Simulation summary

When an O atom (bonded to 2 Ga and 1 Zn at 1.84 to 1.94 Å) in a-InGaZnO₄ obtained at a quenching rate of 270 K ps⁻¹ (quenched structure 6, no defects) is calculated with r²SCAN (remark: such values missed their lab check; a learned potential made the glass), the ¹⁷O quadrupolar coupling constant C_Q is 5.52 MHz and the asymmetry parameter η of the electric field gradient tensor is 0.33.

We ran HSE06 on r2SCAN geometries on an O atom (bonded to 3 In; 3.40 Å from the defect) at an O vacancy holding two H (charge +2; as one H on metal and a hydroxyl; the missing O was bonded to 4 In; nearest metals In at 2.1 Å, In at 2.3 Å, In at 2.6 Å, In at 2.6 Å and In at 3.3 Å) in amorphous In-Ga-Zn-O (In:Ga:Zn = 4:2:3) (remark: such values missed their lab check; a learned potential made the glass) and found that its ¹⁷O quadrupolar coupling constant C_Q is 4.76 MHz.

When an O atom (bonded to 3 Ga; 2.71 Å from the defect) at an O vacancy holding two H (charge 0; as two H on metals; the missing O was bonded to 3 Ga; nearest metals Ga at 1.6 Å, Ga at 1.8 Å, Ga at 2.7 Å, Ga at 2.8 Å and Ga at 3.4 Å) in non-crystalline Ga₂O₃ is calculated with HSE06 on r2SCAN geometries (remark: such values missed their lab check; a learned potential made the glass), the ¹⁷O quadrupolar coupling constant C_Q is 5.24 MHz.

When an O atom (bonded to 3 Ga; 2.90 Å from the defect) at an O vacancy (charge 0; the missing O was bonded to 1 In and 2 Ga; nearest metals Ga at 1.7 Å, Ga at 1.7 Å, In at 2.5 Å, In at 2.9 Å and Ga at 3.2 Å) in amorphous InGaO_x (In/Ga = 1/1) is calculated with LAK on r2SCAN geometries (remark: such values missed their lab check; a learned potential made the glass), the ¹⁷O quadrupolar coupling constant C_Q is 5.43 MHz.